Within r2SCAN, Y4GaAl12 (Im-3m) is found to have a volume per atom of 19.5 Å3/atom.

La2Pd2GeAs (P-6m2) was studied in r2SCAN, where its volume per atom equals 22.8 Å3/atom.

Within r2SCAN, Fe3Pt12Al (P4/mmm) is found to have a volume per atom of 14.7 Å3/atom.

ScFe22B6 (Fm-3m) was studied in r2SCAN, where its volume per atom equals 10.6 Å3/atom.

Cs2(AsF6)F2 (C2/m) was studied in r2SCAN, where its volume per atom equals 22.3 Å3/atom.

Gd9Bi5O5 (P4/n) was studied in r2SCAN, where its volume per atom equals 24.2 Å3/atom.

Y7Ir2Bi2 (Imm2) was studied in r2SCAN, where its volume per atom equals 27.7 Å3/atom.

Cs4I3Br (Cmmm) was studied in r2SCAN+rVV10, where its volume per atom equals 54.1 Å3/atom.

Within r2SCAN+rVV10, YGeCl5 (C2/c) is found to have a volume per atom of 28.1 Å3/atom.

Within r2SCAN, SrCa2Au3 (Cmmm) is found to have a volume per atom of 24.8 Å3/atom.

Within r2SCAN, SrCaMg30O32 (P4/mmm) is found to have a volume per atom of 9.7 Å3/atom.

Within r2SCAN, CePa3N4 (Cmmm) is found to have a volume per atom of 15.3 Å3/atom.

Within r2SCAN, HfCo4Zn (F-43m) is found to have a volume per atom of 12.8 Å3/atom.

Within r2SCAN, Au4InGeSb2 (Fmmm) is found to have a volume per atom of 22.2 Å3/atom.

Within r2SCAN, BaPbSn (P3m1) is found to have a volume per atom of 37.1 Å3/atom.

Hf3Zr3RhBi2 (P-62m) was studied in r2SCAN, where its volume per atom equals 22.2 Å3/atom.